Computed values

We ran derived from Berry phases for the Born charges (r²SCAN+rVV10) on Bi2VTe4 [R-3m] and found that its average Born effective charge of Bi is 5.27 e.